Compound & Symmetry & System & Method & Remark & Result \\
\hline
FeGa$_{3}$Ge$_{2}$Hf$_{3}$ & P-62m & - & r2SCAN meta-GGA & - & calculated E$_{gap}$ with SO coupling 0.00 eV \\
Os$_{3}$Th$_{7}$ & P6$_{3}$mc & - & r2SCAN meta-GGA & - & density of states at the Fermi level 0.93 per eV per atom \\
HfNi$_{2}$P$_{2}$Y & P6$_{3}$/mmc & - & r2SCAN meta-GGA & metallic, and in good metals electrons carry most of the heat & B/G 1.74; longitudinal wave speed c$_{L}$ 5.97 km s⁻¹; transverse speed of sound 3.40 km s⁻¹; average sound velocity 3.78 km s⁻¹; θ$_{D}$ 451 K; glass limit of κ$_{lat}$ 1.1 W m⁻¹ K⁻¹ \\
HfNbNi$_{14}$ & P4/mmm & - & r2SCAN meta-GGA & - & density of states at the Fermi level with spin-orbit coupling 0.70 per eV per atom; cohesive energy with SOC 4.91 eV/atom \\
InLa$_{6}$Si$_{2}$ & Immm & - & r2SCAN meta-GGA & - & La 5d PDOS per atom integrated over occupied states 2.1; La 5d-band center vs. E$_{F}$ (occupied states) -1.32 eV; La 4f PDOS per atom integrated over occupied states 0.1; La 4f-band center vs. E$_{F}$ (occupied states) -1.07 eV; In 5s PDOS per atom integrated over occupied states 1.2; In 5s-band center vs. E$_{F}$ (occupied states) -5.23 eV \\
Be$_{2}$F$_{8}$KMo & R-3 & - & r2SCAN+U & - & density-of-states mass of conduction electrons 26 m_e; effective DOS N$_{c}$ (T = 300 K) 3.3e+21 cm⁻³; E(next same-spin CB) − E(lowest CB) 0.00 eV; energy of the opposite-spin conduction band minimum above the CBM 0.16 eV; hole effective mass m$_{p}$* 33 m_e; m*$_{DOS}$,h 11 m_e \\
C$_{4}$Er$_{2}$Mn & P-1 & - & r2SCAN meta-GGA & - & average partial charge on erbium by Bader partitioning 1.82 e; average partial charge on manganese by Bader partitioning 0.86 e; average partial charge on carbon by Bader partitioning -1.12 e \\
Sr2MgRh4Sn3 & P-4m2 & - & r2SCAN meta-GGA & - & elastic modulus c$_{11}$ 134 GPa; elastic modulus c$_{12}$ 62.0 GPa; elastic modulus c$_{13}$ 82.8 GPa; elastic modulus c$_{33}$ 130 GPa; elastic modulus c$_{44}$ 32.6 GPa; elastic modulus c$_{66}$ 39.9 GPa \\
AgCdF₆Rb₂ & I4/mmm, no. 139 & - & r2SCAN meta-GGA & - & average atomic basin volume of rubidium from Bader analysis 25.7 Å3; average atomic basin volume of silver from Bader analysis 14.7 Å3; average atomic basin volume of cadmium from Bader analysis 13.6 Å3; average atomic basin volume of fluorine from Bader analysis 15.4 Å3 \\
Ba$_{2}$Cu$_{3}$F$_{14}$Zn & C2/c & - & r2SCAN meta-GGA & - & bulk modulus B 73 GPa \\
AuGaNb$_{2}$ & P4/mmm & - & r2SCAN meta-GGA & - & abs. cross section per particle volume (small sphere in water, 400–700 nm) 15 μm²/μm³; abs. cross section per particle volume (small sphere in water, 700–1350 nm) 5.0 μm²/μm³ \\
MnSAt & Pmmn & - & r2SCAN+rVV10 & - & heat of formation -0.66 eV/atom \\
Ru$_{6}$SbSc$_{5}$ & Immm & - & r2SCAN meta-GGA & - & plasma energy 3.95 eV; Fermi-surface rms average of v$_{F}$ 4.56 ×10⁵ m/s; ρ·λ 16.1 ×10⁻¹⁶ Ω m²; minimum plasma frequency 3.18 eV; maximum Drude plasma frequency 5.06 eV; resistivity × MFP along the best axis 10.7 ×10⁻¹⁶ Ω m² \\
O$_{7}$SnTiY$_{2}$ & Imma & - & r2SCAN meta-GGA & - & calculated minimum direct band gap 3.58 eV; calculated E$_{gap}$ with SO coupling 3.39 eV \\
Sb$_{4}$TaV$_{4}$ & I4/m & 121Sb Mössbauer spectrum & r2SCAN meta-GGA & - & Sb Mössbauer isomer shift with respect to InSb 0.33 mm/s \\
C17H19Co & P21 & - & r2SCAN with spin–orbit coupling & - & valence-band spin splitting Δ$_{v}$ 3 meV; spin splitting of the conduction band 2 meV \\
Ag$_{3}$AlBa$_{3}$ & C2/m & - & r2SCAN meta-GGA & - & product of resistivity and electron mean free path along the least favourable axis 52.1 ×10⁻¹⁶ Ω m² \\
GaNi$_{4}$Sc & F-43m & - & r2SCAN meta-GGA & - & abs. cross section per particle volume (small sphere in water, 400–700 nm) 17 μm²/μm³; abs. cross section per particle volume (small sphere in water, 700–1350 nm) 3.8 μm²/μm³ \\
As$_{2}$CuO$_{8}$Sr$_{2}$ & C2/m & - & HSE06 hybrid DFT & - & largest magnitude of the magnetisation integrated over one Cu-centred atomic sphere 0.75 μ_B \\
Ba$_{4}$O$_{19}$Re$_{6}$ & I23 & - & r2SCAN meta-GGA & - & density of states at the Fermi level 0.34 per eV per atom \\
Ca2Cu4AsP3 & P-4m2 & - & r2SCAN meta-GGA & - & imaginary dielectric function ε$_{2}$ (interband only) at 3 eV 14; imaginary dielectric function ε$_{2}$ (interband only) at 5 eV 7.9 \\
CdPbYb & P-62m & - & r2SCAN meta-GGA & - & elastic modulus c$_{11}$ 71.4 GPa; elastic modulus c$_{12}$ 33.3 GPa; elastic modulus c$_{13}$ 36.4 GPa; elastic modulus c$_{33}$ 76.1 GPa; elastic modulus c$_{44}$ 28.9 GPa \\
AsSe$_{2}$Sn$_{3}$ & I4/mmm & - & r2SCAN+rVV10 & - & product of resistivity and electron mean free path along the least favourable axis 62.4 ×10⁻¹⁶ Ω m² \\
C$_{10}$H$_{16}$N$_{4}$O$_{7}$Zn & P-1 & - & r2SCAN+rVV10 & - & average atomic basin volume of nitrogen from Bader analysis 15.8 Å3; average atomic basin volume of hydrogen from Bader analysis 3.6 Å3; average atomic basin volume of zinc from Bader analysis 11.1 Å3; average atomic basin volume of carbon from Bader analysis 8.7 Å3; average atomic basin volume of oxygen from Bader analysis 16.9 Å3 \\
Co$_{2}$FeO$_{24}$P$_{6}$V$_{3}$ & P1 & - & r2SCAN+U & - & absolute difference between majority- and minority-spin VBM energies 1.58 eV; spin splitting between the conduction band edges 0.93 eV \\
MgFe2PdO6 & R3 & - & r2SCAN+U & - & largest spin magnetic moment in an atom-centered sphere 3.92 μ_B \\
Cl$_{8}$H$_{2}$HfK & P-1 & - & r2SCAN+rVV10 shifted to the HSE06 gap & - & calculated E$_{onset}$ − E$_{g}$ 0.06 eV; direct absorption edge (α = 10 μm⁻¹) 2.37 eV; α$_{direct}$ at λ = 589 nm 4.9 per μm; maximum theoretical PV efficiency for a 0.5-micrometer-thick absorber (direct absorption only) 21.7 % \\
HfTa3Si2 & Fmm2 & - & r2SCAN meta-GGA & metallic, and in good metals electrons carry most of the heat & κ$_{e}$ (Wiedemann–Franz, 300 K) 22 W m⁻¹ K⁻¹; B/G 1.58; longitudinal wave speed c$_{L}$ 5.40 km s⁻¹; transverse speed of sound 3.17 km s⁻¹; average sound velocity 3.51 km s⁻¹; θ$_{D}$ 410 K; glass limit of κ$_{lat}$ 1.0 W m⁻¹ K⁻¹ \\
Ru$_{2}$S$_{3}$Se & P2$_{1}$ & - & HSE06 hybrid DFT & - & calculated band gap E$_{g}$ 1.50 eV \\
scandium zirconate (Sc$_{4}$Zr$_{3}$O$_{12}$) & P-1 & - & r2SCAN meta-GGA & - & heat of formation -3.78 eV/atom \\
NpP$_{3}$Zn$_{3}$ & P6$_{3}$/mmc & - & r2SCAN meta-GGA & - & Np 6d partial density of states at the Fermi level per eV per Np atom 0.17; Np 5f partial density of states at the Fermi level per eV per Np atom 0.10; Zn 3d partial density of states at the Fermi level per eV per Zn atom 0.003; P 3p partial density of states at the Fermi level per eV per P atom 0.043 \\
Mg$_{15}$Sb & P-6m2 & - & r2SCAN meta-GGA & metallic, and in good metals electrons carry most of the heat & B/G 2.08; longitudinal wave speed c$_{L}$ 5.52 km s⁻¹; transverse speed of sound 2.98 km s⁻¹; average sound velocity 3.33 km s⁻¹; θ$_{D}$ 351 K; glass limit of κ$_{lat}$ 0.80 W m⁻¹ K⁻¹ \\